First-principles data

Ge2SbGaTe5 (P3m1, trigonal) was studied in rev-vdW-DF2, where its lattice constant a equals 4.200 Å, its lattice constant c equals 16.66 Å, its density equals 6.359 g/cm³ and its mean distance to the nearest neighbour equals 2.928 Å.

Within MACE-MPA-0 (machine-learned potential), NbZrGe2O8 (Pmm2, orthorhombic) (remark: doubtful: it includes the strain energy of another functional's geometry) is found to have a formation energy of -2.3 eV per atom.

Within r2SCAN meta-GGA, Ba2Cu3O4Cl2 (I4/mmm, tetragonal) (+0.75% shear strain between [001] and [100]) is found to have a density of states within about 0.4 eV of the Fermi level of 0.295 states/eV per atom, an energy relative to the unstrained cell of 0.050 meV/atom and a shear stress of 0.111 GPa.

Within non-SCC DFTB (tight binding), w-boron nitride (P63mc, hexagonal) (+3% uniaxial strain along [0001], other dimensions held) is found to have an energy relative to the unstrained cell of 10.89 meV/atom and a uniaxial stress, positive in tension of 17.03 GPa.